DFT results

| Crystal | Space group | Theory | Remark | Result |
|---|---|---|---|---|
| NbNiO$_{5}$Y | Pbam, orthorhombic | r2SCAN+U | - | maximum on-site magnetic moment 1.66 μ_B; magnetisation μ$_{0M}$ 0.00 T; energetic preference for ferromagnetism over the lowest-lying alternative ordering -3 meV per magnetic atom |
| Cr4CH2 | Pbam | DFT-r2SCAN | - | maximum on-site magnetic moment 2.14 μ_B; magnetisation μ$_{0M}$ 0.00 T; absolute DOS spin polarization at E$_{F}$ 0.00 %; energetic preference for ferromagnetism over the lowest-lying alternative ordering -90 meV per magnetic atom |
| C$_{2}$FeRuY$_{2}$ | Pmmm, orthorhombic | DFT-r2SCAN | - | maximum on-site magnetic moment 1.92 μ_B; magnetisation μ$_{0M}$ 0.00 T; absolute DOS spin polarization at E$_{F}$ 0.00 %; energetic preference for ferromagnetism over the lowest-lying alternative ordering -99 meV per magnetic atom |
| Mn2VTe5 | P1 | r2SCAN+rVV10 | - | maximum on-site magnetic moment 3.89 μ_B; magnetisation μ$_{0M}$ 0.52 T; absolute DOS spin polarization at E$_{F}$ 85 %; energetic preference for ferromagnetism over the lowest-lying alternative ordering 44 meV per magnetic atom |
| Ba2YO4 | I4/mmm | DFT-r2SCAN | - | maximum on-site magnetic moment 0.34 μ_B; magnetisation μ$_{0M}$ 0.09 T; absolute DOS spin polarization at E$_{F}$ 30 %; energetic preference for ferromagnetism over the lowest-lying alternative ordering 6 meV per magnetic atom |
| BiRuF7 | P21/c | r2SCAN+rVV10 | the magnetic order is undecided | maximum on-site magnetic moment 1.15 μ_B; magnetisation μ$_{0M}$ 0.00 T; energetic preference for ferromagnetism over the lowest-lying alternative ordering -1 meV per magnetic atom |
| AlC$_{2}$Cr$_{2}$Ta | P6$_{3}$/mmc, hexagonal | DFT-PBEsol | the magnetic order is undecided | maximum on-site magnetic moment 0.74 μ_B; magnetisation μ$_{0M}$ 0.00 T; absolute DOS spin polarization at E$_{F}$ 0.00 %; energetic preference for ferromagnetism over the lowest-lying alternative ordering -2 meV per magnetic atom |
| Co3Rh2Pt | Cmcm | DFT-r2SCAN | - | maximum on-site magnetic moment 2.18 μ_B; magnetisation μ$_{0M}$ 1.20 T; absolute DOS spin polarization at E$_{F}$ 61 %; energetic preference for ferromagnetism over the lowest-lying alternative ordering 126.5 meV per magnetic atom |
| Mn$_{3}$ScSi | P4/nmm, tetragonal | DFT-r2SCAN | - | maximum on-site magnetic moment 3.68 μ_B; magnetisation μ$_{0M}$ 0.00 T; absolute DOS spin polarization at E$_{F}$ 0.00 % |
| Fe$_{13}$Mn$_{3}$ | Amm2, orthorhombic | DFT-r2SCAN | - | maximum on-site magnetic moment 3.53 μ_B; magnetisation μ$_{0M}$ 2.21 T; absolute DOS spin polarization at E$_{F}$ 47 %; energetic preference for ferromagnetism over the lowest-lying alternative ordering -9 meV per magnetic atom |
| CaLaMo$_{2}$O$_{7}$ | C2/c, monoclinic | r2SCAN+U | - | maximum on-site magnetic moment 1.12 μ_B; magnetisation μ$_{0M}$ 0.24 T; energetic preference for ferromagnetism over the lowest-lying alternative ordering 9 meV per magnetic atom |
| IrSe$_{5}$W | P-1, triclinic | r2SCAN+rVV10 | the magnetic order is undecided | maximum on-site magnetic moment 0.11 μ_B; magnetisation μ$_{0M}$ 0.01 T; absolute DOS spin polarization at E$_{F}$ 11 % |
| CuCo2FeO5 | P21/m | r2SCAN+U | - | maximum on-site magnetic moment 3.98 μ_B; magnetisation μ$_{0M}$ 0.00 T; energetic preference for ferromagnetism over the lowest-lying alternative ordering -153 meV per magnetic atom |
| Cu$_{2}$O$_{5}$Si | P-1, triclinic | DFT-r2SCAN | the magnetic order is undecided | maximum on-site magnetic moment 0.57 μ_B; magnetisation μ$_{0M}$ 0.00 T; absolute DOS spin polarization at E$_{F}$ 46 %; energetic preference for ferromagnetism over the lowest-lying alternative ordering 0.0 meV per magnetic atom |
| Ge$_{4}$HfMnNiZn$_{2}$ | P3m1, trigonal | DFT-r2SCAN | - | maximum on-site magnetic moment 3.80 μ_B; energetic preference for ferromagnetism over the lowest-lying alternative ordering -32 meV per magnetic atom |
| Bi2IrVTe6 | R3 | r2SCAN+rVV10 | - | maximum on-site magnetic moment 2.15 μ_B; magnetisation μ$_{0M}$ 0.08 T; absolute DOS spin polarization at E$_{F}$ 98 %; energetic preference for ferromagnetism over the lowest-lying alternative ordering 55 meV per magnetic atom |
| MoO$_{4}$Sb | I4$_{1}$md, tetragonal | r2SCAN+U | - | maximum on-site magnetic moment 1.68 μ_B; magnetisation μ$_{0M}$ 0.00 T; energetic preference for ferromagnetism over the lowest-lying alternative ordering -39 meV per magnetic atom |
| Fe$_{4}$Re | Fmmm, orthorhombic | DFT-r2SCAN | - | maximum on-site magnetic moment 2.85 μ_B; magnetisation μ$_{0M}$ 0.00 T; absolute DOS spin polarization at E$_{F}$ 0.00 %; energetic preference for ferromagnetism over the lowest-lying alternative ordering -6 meV per magnetic atom |
| olivine FeMgO$_{4}$Si | - | r2SCAN+U | - | maximum on-site magnetic moment 3.46 μ_B; magnetisation μ$_{0M}$ 0.00 T; energetic preference for ferromagnetism over the lowest-lying alternative ordering -13 meV per magnetic atom |
| CoMn$_{2}$V$_{3}$ | P-3m1, trigonal | DFT-r2SCAN | - | maximum on-site magnetic moment 1.32 μ_B; magnetisation μ$_{0M}$ 0.32 T; absolute DOS spin polarization at E$_{F}$ 55 % |
| S$_{3}$Sr$_{4}$ | P4/mmm, tetragonal | DFT-r2SCAN | the magnetic order is undecided | maximum on-site magnetic moment 0.04 μ_B; magnetisation μ$_{0M}$ 0.01 T; absolute DOS spin polarization at E$_{F}$ 13 % |
| Ba$_{4}$Fe$_{4}$K$_{2}$O$_{17}$Sn$_{3}$ | R32, rhombohedral | DFT-HSE06 | - | maximum on-site magnetic moment 3.74 μ_B; magnetisation μ$_{0M}$ 0.00 T; energetic preference for ferromagnetism over the lowest-lying alternative ordering -216 meV per magnetic atom |
| Mn3C2N | P-6m2 | DFT-r2SCAN | - | maximum on-site magnetic moment 2.27 μ_B; magnetisation μ$_{0M}$ 0.00 T; absolute DOS spin polarization at E$_{F}$ 0.00 %; energetic preference for ferromagnetism over the lowest-lying alternative ordering -93 meV per magnetic atom |
| CrF$_{8}$Ti | P-1, triclinic | r2SCAN+U | the magnetic order is undecided | maximum on-site magnetic moment 1.55 μ_B; magnetisation μ$_{0M}$ 0.05 T; energetic preference for ferromagnetism over the lowest-lying alternative ordering -2 meV per magnetic atom |
| FeMgTe$_{2}$ | P-3m1, trigonal | DFT-r2SCAN | - | maximum on-site magnetic moment 3.41 μ_B; magnetisation μ$_{0M}$ 0.00 T; energetic preference for ferromagnetism over the lowest-lying alternative ordering -32 meV per magnetic atom |
| BaNi2Cl6 | P-31m | r2SCAN+U | the magnetic order is undecided | maximum on-site magnetic moment 1.69 μ_B; magnetisation μ$_{0M}$ 0.20 T; energetic preference for ferromagnetism over the lowest-lying alternative ordering 0.0 meV per magnetic atom |
| NbO$_{4}$W | I4$_{1}$md, tetragonal | r2SCAN+U | - | maximum on-site magnetic moment 1.36 μ_B; magnetisation μ$_{0M}$ 0.00 T; energetic preference for ferromagnetism over the lowest-lying alternative ordering -12 meV per magnetic atom |
| FeInO$_{4}$Zn | P2$_{1}$/c, monoclinic | r2SCAN+U | - | maximum on-site magnetic moment 3.84 μ_B; magnetisation μ$_{0M}$ 0.00 T; energetic preference for ferromagnetism over the lowest-lying alternative ordering -115 meV per magnetic atom |
| Fe$_{3}$Nb$_{5}$ | P4/mmm, tetragonal | DFT-r2SCAN | the magnetic order is undecided | maximum on-site magnetic moment 2.11 μ_B; magnetisation μ$_{0M}$ 0.33 T; absolute DOS spin polarization at E$_{F}$ 47 %; energetic preference for ferromagnetism over the lowest-lying alternative ordering 1 meV per magnetic atom |
| MoO$_{2}$ | I4$_{1}$/amd, tetragonal | r2SCAN+U | - | maximum on-site magnetic moment 1.25 μ_B; magnetisation μ$_{0M}$ 0.60 T; absolute DOS spin polarization at E$_{F}$ 100 % |
| SrFeSi2O6 | P21/c | r2SCAN+U | - | maximum on-site magnetic moment 3.47 μ_B; magnetisation μ$_{0M}$ 0.00 T; energetic preference for ferromagnetism over the lowest-lying alternative ordering -2 meV per magnetic atom |
| O$_{5}$Pt$_{2}$W | P1, triclinic | DFT-r2SCAN | - | maximum on-site magnetic moment 0.25 μ_B; magnetisation μ$_{0M}$ 0.00 T; absolute DOS spin polarization at E$_{F}$ 7 %; energetic preference for ferromagnetism over the lowest-lying alternative ordering -4 meV per magnetic atom |